- GaAs, Li at the Ga position, q = -2, point group T$_{d}$: HSE06 at r2SCAN's lattice average distance between the defect Li and its 4 neighbouring As atoms in a supercell of 64 lattice sites sampled at a single k-point 2.406 Å